Simulation summary

## HfPd7Ga2 in I4/mmm
r²SCAN results
5d orbital population per Hf atom (occupied states): 2.7
Hf 5d-band center vs. E_F (occupied states): -3.42 eV
4d orbital population per Pd atom (occupied states): 9.3
Pd 4d-band center vs. E_F (occupied states): -3.33 eV
4s orbital population per Ga atom (occupied states): 1.2
Ga 4s-band center vs. E_F (occupied states): -7.21 eV

## C28H22Cl4N2Pt in P-1
r2SCAN+rVV10 results
2p orbital population per C atom (occupied states): 2.8
DOS-weighted average of E − E_VBM over occupied C 2p states: -4.18 eV
3p orbital population per Cl atom (occupied states): 5.4
DOS-weighted average of E − E_VBM over occupied Cl 3p states: -1.93 eV